First-principles data

OPbSc3 (Pm-3m, cubic) / MGGAC / DOS near E_F (about ±0.2 eV): 0.994 states/eV per atom
Al12Y (Fm-3m, cubic) / r²SCAN / volume: 24.7 Å³/atom
GeKP (R3m, rhombohedral) / GGA-PBEsol / effective mass of electrons: 0.31 m_e
tetragonal AgGaS2, (100) biaxial strain, ε_∥ = +1.6%, ε_⊥ = 0 / HSE / ⟨d_NN⟩: 2.380 Å / d_min(Ag–first shell): 2.600 Å / distance from Ag to its farthest first-shell neighbor: 2.601 Å
Ag2AlH5 (P4/mmm, tetragonal) / r²SCAN / enthalpy of formation: 0.45 eV atom⁻¹
B3InN4 (Cm, monoclinic) / revPBE0 / computed E_g: 2.63 eV
C3H8ClNO4 (P2_1/c, monoclinic), P = 2 GPa / PBEsol+D3(BJ) / effective mass of electrons: 1.25 m_e
IrPbRhSc3 (I4/mmm, tetragonal), ordered I4/mmm structure with 80% unlike-atom pairs / BEEF-vdW / DOS near E_F (about ±0.4 eV): 0.604 states/eV per atom
InGaAl8As4P6 (Pm), -0.75% biaxial strain in the (001) plane / TASK / orientationally averaged effective hole mass (harmonic average): 0.345 m_e
HfMn2Ni9 (P4/mmm, tetragonal), uniaxial strain ∥ [100]: -0.75% / r²SCAN / volume: 11.7 Å³/atom
3R-Ta2CS2 (R-3m), +1% biaxial strain in the (0001) plane / HSE06+D3(BJ) / volume: 15.2 Å³/atom
FO3SeY (P-1, triclinic) / SevenNet-l3i5+D3(BJ) (machine-learned potential) / frequency of the lowest Γ-point optical mode (negative values denote imaginary frequencies): 46.97 1/cm